{"formula": "NaCl-type HfC", "case": "point defect Rh_{Hf}, 1 out of 16", "xc": "DFT-PBEsol", "lattice constant a [Å]": 4.590, "mean distance from the doped site to its 6 nearest neighbours [Å]": 2.296, "change in volume per atom [%]": -1.141}
{"formula": "tetragonal Cu1 P2 U1", "sg": "No. 139", "case": "point defect As_{P} (4-fold site), 12.5% As doping", "xc": "DFT-PBEsol", "lattice constant a [Å]": 3.752, "lattice constant c [Å]": 18.20, "mean distance from the doped site to its 4 nearest neighbours [Å]": 2.463, "change in volume per atom [%]": 1.658}
{"formula": "monoclinic Pt1 Sn2", "sg": "No. 14", "xc": "DFT (r2SCAN)", "lattice constant a [Å]": 6.918, "lattice constant b [Å]": 6.610, "lattice constant c [Å]": 6.905, "density [g/cm³]": 10.28, "mean distance to the nearest neighbour [Å]": 2.671, "β of the conventional cell [°]": 117.8}
{"formula": "tetragonal La3 Mg2 Sr1", "sg": "No. 123", "xc": "DFT (r2SCAN)", "lattice constant a [Å]": 4.026, "lattice constant c [Å]": 13.49, "density [g/cm³]": 4.198, "mean distance to the nearest neighbour [Å]": 3.519, "mean distance from Mg to its 13 nearest neighbours [Å]": 3.636}
{"formula": "orthorhombic Pb3 Se1 Sn2 Te4", "sg": "No. 44", "xc": "hybrid DFT (HSE06)", "lattice constant a [Å]": 4.504, "lattice constant b [Å]": 6.390, "lattice constant c [Å]": 22.81, "density [g/cm³]": 7.325, "mean distance to the nearest neighbour [Å]": 3.081, "shortest distance between two atoms [Å]": 2.997}
{"formula": "monoclinic Ce1 K1 S4 Si1", "sg": "No. 11", "case": "point defect N_{S} (site 2 of 3), 12.5% N doping", "xc": "DFT-PBEsol", "lattice constant a [Å]": 6.270, "lattice constant b [Å]": 6.441, "lattice constant c [Å]": 8.491, "mean distance from the doped site to its nearest neighbour [Å]": 1.691, "change in volume per atom [%]": -4.565}
{"formula": "trigonal Au1 Bi1 Sn1", "sg": "No. 156", "case": "point defect Al_{Sn}, 1 out of 9", "xc": "DFT (r2SCAN)", "lattice constant a [Å]": 4.292, "lattice constant c [Å]": 5.051, "mean distance from the doped site to its 3 nearest neighbours [Å]": 2.546, "change in volume per atom [%]": -0.899}
{"formula": "Mg4Sc5Au", "sg": "P4/mmm", "case": "Ag substituting for Mg (8-fold site), 1 in 16", "xc": "DFT (r2SCAN)", "lattice constant a [Å]": 3.535, "lattice constant c [Å]": 17.66, "mean distance from the doped site to its 8 nearest neighbours [Å]": 3.022, "change in volume per atom [%]": -0.842}
{"formula": "monoclinic Ac1 Cs2 S4 Y1", "sg": "No. 10", "case": "point defect Br_{S} (next to 2 Ac and 1 Y), 1 out of 16", "xc": "DFT (r2SCAN)", "lattice constant a [Å]": 7.450, "lattice constant b [Å]": 4.270, "lattice constant c [Å]": 8.486, "mean distance from the doped site to its 3 nearest neighbours [Å]": 3.170, "change in volume per atom [%]": 0.306}
{"formula": "orthorhombic Al1 Au1 Ti1", "sg": "No. 63", "xc": "DFT (r2SCAN)", "lattice constant a [Å]": 4.420, "lattice constant b [Å]": 7.652, "lattice constant c [Å]": 5.753, "density [g/cm³]": 9.279, "mean distance to the nearest neighbour [Å]": 2.660, "mean distance from Al to its 11 nearest neighbours [Å]": 2.816}
{"formula": "rhombohedral BaTiO3", "case": "point defect Na_{Ti}, 1 out of 7", "xc": "DFT (r2SCAN)", "lattice constant a [Å]": 5.739, "lattice constant c [Å]": 7.043, "mean distance from the doped site to its 3 nearest neighbours [Å]": 2.251, "change in volume per atom [%]": 3.067}
{"formula": "tetragonal ordered Hf1.5Ti0.5Pd", "sg": "No. 99", "xc": "DFT (r2SCAN)", "lattice constant a [Å]": 3.235, "lattice constant c [Å]": 10.58, "density [g/cm³]": 11.94, "mean distance to the nearest neighbour [Å]": 2.829, "shortest distance between two atoms [Å]": 2.753}